Simulation summary

Crystal & Space group & System & Theory & Remark & Result \\
\hline
bare RuAl(110) & - & ordered monolayer of the alkyne C6H10 (R-C≡CH → RCC* + ½ H2, R = butyl), 5.32 molecules per nm², 2 per cell & optB88-vdW on rev-vdW-DF2 geometries & this kind of calculation missed its lab check; r2SCAN+rVV10's magnetism here may be an artefact; such changes were mostly too negative; noisy by about 0.05 eV & change in work function on coating -1.26 eV \\
C & Fd-3m & Mg on C's site next to S on C's site, in its lowest form at each charge & r²SCAN & - & relaxation volume (charge 0) 16.4 Å³; slope of the formation energy with tensile biaxial strain in the (001) plane (charge 0) -826 meV/%; slope of the formation energy with tensile strain under uniaxial stress along [110] (charge 0, minimum over orientations) -526 meV/%; slope of the formation energy with tensile strain under uniaxial stress along [110] (charge 0, maximum over orientations) -289 meV/% \\
gas-phase dissociative ionization e⁻ + TiH(vinyl)3 → TiH(vinyl)2⁺ + C2H3 + 2 e⁻ & - & - & r2SCAN-D4//ωB97X-D3(BJ) & not checked against measurements & thermochemical threshold energy at 0 K 9.47 eV \\
perovskite SrHfO$_3$ with 2 Na substituting for Sr and 1 O vacancy per 8 formula units & - & lowest-energy configuration found, zero stress, space group Pm & r2SCAN+rVV10 & not checked against measurements & effective coordination number of Na 5.3; largest displacement of Na from its ideal site 0.35 Å; mean bond length of Hf 2.063 Å; shortest bond of Hf 1.932 Å; effective coordination number of Hf 5.7; largest displacement of Hf from its ideal site 0.22 Å \\